Computed values

TS of the silylation WOF4(g) + SiHCl3(g) → WO(SiCl3)F3(g) + HF(g), S = 0 pathway / ωB97X-V / H-F distance (forming bond) 1.20 Å / H-F Mayer bond order (forming bond) 0.37